Computed values

Al8 Cu3 Ir1 in C222, No. 21, (010)-plane biaxial strain: +1.5% by DFT (r2SCAN) (remark: doubtful) => E_strained − E_unstrained 4.522 meV per atom
B-alpha CsSnI3, [001] axis strained uniaxially by +2% by DFT-PBEsol (remark: doubtful) => E_strained − E_unstrained 2.295 meV per atom
Ir1 Mn6 Pt1 in P-6m2, No. 187, (0001)-plane biaxial strain: +1.5% by DFT (LDA) (remark: doubtful: it includes the strain energy of another functional's geometry) => E_strained − E_unstrained 31.37 meV per atom
La1 Re3 Si2 in P6/mmm, No. 191, +3% biaxial strain in (0001), no Poisson relaxation by PET-OMAD-S (machine-learned potential) => E_strained − E_unstrained 41.96 meV per atom, mean biaxial stress (tension positive) 12.31 GPa
Zn2NCl in P3m1, -1% biaxial strain in the (0001) plane by PET-MAD-S 1.6+D3(BJ) (machine-learned potential) => E_strained − E_unstrained 2.283 meV per atom, mean biaxial stress (tension positive) -2.317 GPa
ordered MoS0.25SeTe0.75 in P3m1, No. 156, (0001)-plane biaxial strain: +1% by PBE+D3(BJ) => E_strained − E_unstrained 2.572 meV per atom, mean biaxial stress (tension positive) 1.918 GPa
ordered In0.5Ga0.5N in P-4m2, No. 115, +1% biaxial strain in (001), no Poisson relaxation by DFT-PBEsol => E_strained − E_unstrained 2.776 meV per atom, mean biaxial stress (tension positive) 3.273 GPa
ordered Hf0.5Ti0.5O2 in Pc, No. 7, (001)-plane biaxial strain: -2.4% by DFT-PBEsol => E_strained − E_unstrained 13.81 meV per atom, mean biaxial stress (tension positive) -8.850 GPa